{"compound": "Sr2IrH5", "space_group": "I4mm", "method": "r²SCAN+rVV10", "theoretical density [g cm⁻³]": 5.66, "decomposition energy ΔE_d (compound minus competing phases) [meV atom⁻¹]": -43, "atomization energy per atom [eV atom⁻¹]": 3.60, "measured": "Sr2IrH5 (fluorite-type metal lattice, Fm-3m): density = 5.46 g/cm³"}
{"compound": "trigonal cesium lithium manganese hydride Cs₂LiMnH₆", "space_group": "P3̄m1", "method": "DFT (r2SCAN)", "theoretical density [g cm⁻³]": 3.39, "decomposition energy ΔE_d (compound minus competing phases) [meV atom⁻¹]": -22, "atomization energy per atom [eV atom⁻¹]": 2.32}
{"compound": "orthorhombic gadolinium cobalt iridium boride GdCo₂IrB₂", "space_group": "Cmmm", "method": "DFT (r2SCAN)", "theoretical density [g cm⁻³]": 11.53, "decomposition energy ΔE_d (compound minus competing phases) [meV atom⁻¹]": 28, "atomization energy per atom [eV atom⁻¹]": 6.01, "electronic DOS g(E_F) [per eV per atom]": 0.20}
{"compound": "monoclinic Hg₇O₆F₂", "space_group": "C2", "method": "r²SCAN+rVV10", "theoretical density [g cm⁻³]": 10.72, "decomposition energy ΔE_d (compound minus competing phases) [meV atom⁻¹]": 30, "atomization energy per atom [eV atom⁻¹]": 2.27}
{"compound": "Ta2Si", "space_group": "I4/mcm", "method": "DFT (PBE)", "theoretical density [g cm⁻³]": 13.29, "atomization energy per atom [eV atom⁻¹]": 7.50, "electronic DOS g(E_F) [per eV per atom]": 0.52, "measured": "density = 13.5 g/cm³ (C16)"}
{"compound": "rhombohedral silver manganese fluoride AgMnF₃", "space_group": "R3̄c", "method": "r²SCAN+U", "theoretical density [g cm⁻³]": 5.40}
{"compound": "NaCaSb", "space_group": "F-43m", "method": "DFT (r2SCAN)", "theoretical density [g cm⁻³]": 3.08, "decomposition energy ΔE_d (compound minus competing phases) [meV atom⁻¹]": 7, "atomization energy per atom [eV atom⁻¹]": 2.86}
{"compound": "KCrSnS4", "space_group": "Pm", "method": "DFT (r2SCAN)", "theoretical density [g cm⁻³]": 3.25, "atomization energy per atom [eV atom⁻¹]": 3.78, "measured": "KCrSnS4 (trigonal): density = 3.06 g/cm³ (115 K, calculated from X-ray cell)"}